Calculations on Ge-site As (As_Ge) in LaPtGeSi (P21/m, monoclinic) (1 in 8) with PET-OMAD-S (machine-learned potential) yield a substitutional energy of -0.31 eV.
With DFT (r2SCAN), we obtain for Al-site Sn (Sn_Al) (4-fold site) in Sr3Pd2Al9 (Immm, orthorhombic) (11.1% Sn) a density of states N(E) averaged over approximately E_F ± 0.4 eV of 0.375 states/eV per atom.
Calculations on the (0001) surface of Mg4PdAu2 (R-3m) (14.6 Å film) with HSEsol yield a density of states N(E) averaged over approximately E_F ± 0.2 eV of 0.321 states/eV per atom.
Calculations on Sn-site Bi (Bi_Sn) (next to 2 Ag, 6 Cu and 4 Ni) in Ni4AgCu4Sn3 (Cm, monoclinic) (1 in 9) with optPBE-vdW yield a substitutional energy of 0.91 eV.
Calculations on Cu-site Pd (Pd_Cu) (site 3 of 3) in Sr2Cu4Ga3Sn (P-4m2, tetragonal) (6.25% Pd) with DFT-PBEsol yield a density of states N(E) averaged over approximately E_F ± 0.4 eV of 0.459 states/eV per atom.
Calculations on RuPtAl2 (P4/mmm, tetragonal) with hybrid DFT (HSE06) yield a density of states N(E) averaged over approximately E_F ± 0.4 eV of 0.117 states/eV per atom.
With hybrid DFT (HSE06), we obtain for the (001) surface of Hf2TiO6 (P42/mnm) (18.7 Å film) an E_vac − E_VBM of 5.63 eV.
Calculations on Pd-site Y (Y_Pd) in TaPd (P4/nmm, tetragonal) (1 in 16) with DFT (r2SCAN) yield a unit-cell parameter a of 3.300 Å, a c lattice constant of 6.151 Å, an average nearest-neighbor distance at the 14-coordinate dopant site of 3.041 Å and a relative change in volume per atom of 2.172 %.
With HISS, we obtain for PdNiSn4 (101) (P4/mmm, tetragonal) (7.3 Å film) a density of states N(E) averaged over approximately E_F ± 0.2 eV of 0.359 states/eV per atom.
With r2SCAN+SOC, we obtain for Pt4Sn (101) (I4/m, tetragonal) (10.2 Å film) an electron work function of 4.96 eV.
With PET-OMat-S (machine-learned potential), we obtain for LaY3Ru4Pb4Si4 (Cm) a Hill-averaged shear modulus G_H of 35.27 GPa, a polycrystalline Young's modulus (Hill) of 93.62 GPa, a highest phonon frequency at q = 0 for the cell used in the calculation of 426.4 1/cm, a mixing enthalpy with respect to P21/m LaRuPbSi and P21/m YRuPbSi of 5.098 meV atom⁻¹, a ν (Hill average) of 0.327 and a polycrystalline P-wave velocity of 4.047 km s⁻¹.
With N12-SX, we obtain for the (010) surface of In4GaAs3Sb2 (Cm) (6.6 Å film) a computed minimum direct band gap of 1.231 eV.
With SCAN+rVV10, we obtain for Se-site Sb (Sb_Se) in CrSeI (P21/m, monoclinic) (1 in 8) a total spin moment m_s of the cell of 23 μB and a largest local magnetic moment (spin contribution) of 3.157 μB.
Calculations on a neutral Rh interstitial in Mg3Ir2RhSn3 (P-62m) (27-atom cell, from the pure elements) with MS-PBEl (remark: doubtful: it includes the strain energy of another functional's geometry) yield a formation enthalpy of 1.72 eV.
With r2SCAN+D3(BJ), we obtain for La2Pd6B (R-3m, rhombohedral) a density of states N(E) averaged over approximately E_F ± 0.4 eV of 0.297 states/eV per atom.
With DFT (r2SCAN), we obtain for the (001) surface of Ni3Ge (Pmmn) (8.6 Å film) an E_surf of 1.61 J m-2.